Simulation summary

Within r2SCAN+U, elpasolite Cs2KFeF6 is found to have a calculated smallest direct gap of 4.90 eV.
BaAg2SnSe4 in I222, no. 23 was studied in HSEsol, where its calculated smallest direct gap equals 1.11 eV, its volumetric mass density equals 5.95 g/cm³ and its ΔE vs. competing phases equals -33 meV/atom. Measurements on it find a density of 5.941 g/cm³ (orthorhombic, X-ray density).
Within HSE06, AuPS4 in P-1, no. 2 is found to have a calculated smallest direct gap of 2.34 eV.
KNa2AsS4 in I-42m was studied in HSEsol, where its calculated smallest direct gap equals 3.13 eV, its volumetric mass density equals 2.35 g/cm³ and its ΔE vs. competing phases equals 2 meV/atom.
potassium calcium trifluoride in R-3c, no. 167 was studied in r2SCAN0, where its calculated smallest direct gap equals 10.12 eV and its volumetric mass density equals 2.73 g/cm³. When KCaF3 (Pnma) is measured, the band gap is 10.86 eV and the density is 2.67 g/cm³ (single crystal, laser host, lightly Yb-doped).
tantalum(V) iodide in P63/mmc, no. 194 was studied in HSE06, where its calculated smallest direct gap equals 2.34 eV.
Within r2SCAN+U, K2UCmO6 in I4/mmm, no. 139 is found to have a calculated smallest direct gap of 0.58 eV.
Within HSE06, BaAl2S4 in Fdd2 is found to have a calculated smallest direct gap of 4.27 eV. In the lab, BaAl2S4 (cubic, Pa-3) shows a band gap of 4.1 eV.
RbMoNS2 in Cmcm was studied in HSE06, where its calculated smallest direct gap equals 1.45 eV.
Within HSEsol, vacancy-ordered double perovskite Rb2PtCl6 in Fm-3m is found to have a calculated smallest direct gap of 3.34 eV, a calculated band gap with SOC of 3.21 eV, a volumetric mass density of 3.94 g/cm³ and a ΔE vs. competing phases of -174 meV/atom. In the lab, it shows a density of 3.94 g/cm³ (290.65 K).
Within HSE06, Ag3BiS3 in R3c is found to have a calculated smallest direct gap of 2.11 eV.
(NO)(SO3Cl) in P21/c, no. 14 was studied in r2SCAN+D4, where its calculated smallest direct gap equals 2.17 eV.
Within r2SCAN+U, ScHf2V2F15 in R3c is found to have a calculated smallest direct gap of 2.26 eV.
Within HSE06, AgAuIr2O4 in R-3m, no. 166 is found to have a calculated smallest direct gap of 1.87 eV.
CdGa2GeN4 in I-4, no. 82 was studied in r2SCANh, where its calculated smallest direct gap equals 2.01 eV and its volumetric mass density equals 6.53 g/cm³.
Within HSE06, NaIrS2 in R-3m, no. 166 is found to have a calculated smallest direct gap of 2.29 eV.
K2LiAsS4 in I-42m, no. 121 was studied in HSE06, where its calculated smallest direct gap equals 3.20 eV.
Ba3InO4Cl in P-43m, no. 215 was studied in HSE06, where its calculated smallest direct gap equals 4.07 eV.
LiLa2RuO6 in P42/n, no. 86 was studied in HSE06, where its calculated smallest direct gap equals 2.53 eV.
AuAsO4 in C2/c, no. 15 was studied in PBE, where its calculated smallest direct gap equals 1.91 eV.
Within HSE06, PbSc2O4 in Pmmn, no. 59 is found to have a calculated smallest direct gap of 3.13 eV.
Within HSE06, magnesium tetrahydroaluminate in P2, no. 3 is found to have a calculated smallest direct gap of 4.64 eV.
AlSiP3 in Pnma, no. 62 was studied in HSE06, where its calculated smallest direct gap equals 1.90 eV.
strontium nitride fluoride in R-3m, no. 166 was studied in HSEsol, where its calculated smallest direct gap equals 2.80 eV, its volumetric mass density equals 4.73 g/cm³ and its ΔE vs. competing phases equals -46 meV/atom.